{"compound": "MgScAuCu", "space_group": "F-43m", "method": "revTPSS", "D(E) averaged from about 0.2 eV below to about 0.2 eV above EF [states/eV per atom]": 0.565, "average electron speed at the Fermi level [10⁵ m/s]": 5.960}
{"compound": "TaRh", "space_group": "Cmcm", "method": "GGA-PBEsol", "D(E) averaged from about 0.2 eV below to about 0.2 eV above EF [states/eV per atom]": 0.731, "average electron speed at the Fermi level [10⁵ m/s]": 3.781, "Drude plasma energy ħω_p averaged over directions [eV]": 4.662, "product of resistivity and electron mean free path, averaged over directions [10⁻¹⁶ Ω m²]": 10.57, "energy relative to the P4/mmm phase [meV atom⁻¹]": 41.53}
{"compound": "cubic Al2 Ir1 Pt1", "space_group": "Fm-3m", "method": "GGA-PBEsol", "D(E) averaged from about 0.2 eV below to about 0.2 eV above EF [states/eV per atom]": 0.606, "average electron speed at the Fermi level [10⁵ m/s]": 5.081}
{"compound": "cubic Fe5 Zr1", "space_group": "F-43m", "system": "at 5 GPa", "method": "OFR2", "D(E) averaged from about 0.2 eV below to about 0.2 eV above EF [states/eV per atom]": 0.640, "spin polarization near the Fermi level [%]": -19.12, "maximum atom-resolved spin moment [Bohr magnetons]": 2.916}